{"formula": "YCd3P3", "sg": "P63/mmc", "xc": "DFT-r2SCAN", "cell volume per atom [Å3/atom]": 23.2}
{"formula": "HgNbBr6", "sg": "C2/m, #12", "xc": "r²SCAN+rVV10", "cell volume per atom [Å3/atom]": 30.8}
{"formula": "LaOSe", "sg": "Cmce, #64", "xc": "DFT-r2SCAN", "cell volume per atom [Å3/atom]": 21.0}
{"formula": "Rb3IrO6", "sg": "P4/mnc, #128", "xc": "DFT-r2SCAN", "cell volume per atom [Å3/atom]": 18.5}
{"formula": "Ir3AuBi8", "sg": "R-3, #148", "xc": "r²SCAN+rVV10", "cell volume per atom [Å3/atom]": 25.3}
{"formula": "Rb2PdPu3O12", "sg": "R-3, #148", "xc": "r²SCAN+U", "cell volume per atom [Å3/atom]": 17.6}
{"formula": "KNaMnBr4", "sg": "P21/m", "xc": "r²SCAN+U+rVV10", "cell volume per atom [Å3/atom]": 30.9}
{"formula": "K3NdTb2S6", "sg": "C2/m, #12", "xc": "r²SCAN+rVV10", "cell volume per atom [Å3/atom]": 26.2}
{"formula": "K2HBr", "sg": "Pnma, #62", "xc": "r²SCAN+rVV10", "cell volume per atom [Å3/atom]": 28.8}
{"formula": "V23C6", "sg": "Fm-3m, #225", "xc": "DFT-r2SCAN", "cell volume per atom [Å3/atom]": 11.3}
{"formula": "CsCl2", "sg": "I4/mmm, #139", "xc": "r²SCAN+rVV10", "cell volume per atom [Å3/atom]": 37.1}
{"formula": "K2CuAsBr6", "sg": "Fm-3m, #225", "xc": "r²SCAN+rVV10", "cell volume per atom [Å3/atom]": 28.5}